Computed values

formula & case & method & result \\
\hline
ordered In0.5Ga0.5S0.5Se0.5 & atomically thin sheet & HSE06@PBE & calculated minimum direct band gap 2.764 eV \\
GeC & atomically thin sheet, two monolayers in the same orientation, carbon above carbon & GGA-PBEsol & E_vac − E_VBM 4.4 eV \\